DFT results

Calculations on the reaction O-H* + Mn(iPr-amd)2 → O-Mn(iPr-amd)* + HiPr-amd (Mn(iPr-amd)2 = bis(N,N'-diisopropylacetamidinato)manganese) on methyl-terminated amorphous SiO2 with residual OH (2.8 Si-CH3 and 1.4 OH per nm²), a model of SiOCH (cell footprint 1.45 nm², gas pressure set to 10 Pa) with transition-state theory on optB88-vdW//r2SCAN+rVV10 (remark: r2SCAN+rVV10 missed its lab check on sticking probabilities; an upper limit; no saddle was found; one patch of a glass that a learned potential made; the slab may have a lower form) yield a log₁₀ of the net reaction rate per surface site (s⁻¹) at 150 °C, side reactions ignored of 4.1, a log₁₀ of the net reaction rate per surface site (s⁻¹) at 250 °C, side reactions ignored of 4.1, a log₁₀ of the net reaction rate per surface site (s⁻¹) at 350 °C, side reactions ignored of 4.1 and a log₁₀ of the net reaction rate per surface site (s⁻¹) at 450 °C, side reactions ignored of 4.0.
Calculations on the reaction Hf(NMe2)4 → C8H23HfN4* + H* (by C-H scission; Hf(NMe2)4 = tetrakis(dimethylamido)hafnium) at a full inhibitor layer of butanethiol (bound by BuSH → C4H9S* + ½ H2; 5.9 per nm²), less one molecule per cell, on bare copper(100) (cell footprint 1.01 nm², gas pressure set to 10 Pa) with transition-state theory on r2SCAN+rVV10 (remark: not checked against measurements; a higher saddle may lie on the way; a product has no bond to the surface, and might desorb; the reference layer relaxed to a lower form; with estimated vibrations) yield a log₁₀ of the net reaction rate per surface site (s⁻¹) at 150 °C, side reactions ignored of -35.0, a log₁₀ of the net reaction rate per surface site (s⁻¹) at 250 °C, side reactions ignored of -29.3 and a log₁₀ of the net reaction rate per surface site (s⁻¹) at 350 °C, side reactions ignored of -25.5.
Calculations on the reaction Ru(tmm)(CO)2* + H2 → RuH(CO)2(tmm·H)* (and then RuC6H8O2 leaves to the gas) on amorphous HfO2 with 6.7 OH per nm², carrying the product of Ru(tmm)(CO)3 → Ru(tmm)(CO)2* + CO (cell footprint 1.19 nm², gas pressure set to 10 Pa) with transition-state theory on ωB97M-V//r2SCAN+rVV10 (remark: not checked against measurements; an upper limit; one patch of a glass that a learned potential made) yield a log₁₀ of the net reaction rate per surface site (s⁻¹) at 150 °C, side reactions ignored of -3.3, a log₁₀ of the net reaction rate per surface site (s⁻¹) at 250 °C, side reactions ignored of -1.9, a log₁₀ of the net reaction rate per surface site (s⁻¹) at 350 °C, side reactions ignored of -0.9 and a log₁₀ of the net reaction rate per surface site (s⁻¹) at 450 °C, side reactions ignored of -0.2.
Calculations on the reaction HfCp(OMe)3 → C8H13HfO3* + H* (by C-H scission; HfCp(OMe)3 = (cyclopentadienyl)trimethoxohafnium) at a full inhibitor layer of aniline (bound by aniline → C6H6N* + ½ H2; 2.7 per nm²), less one molecule per cell, on bare tungsten(110) (1.48 nm² surface unit cell) with r2SCAN+rVV10 (remark: not checked against measurements; other bonds change too) yield an E(adsorbed products) − E(separated reactants) of -3.25 eV.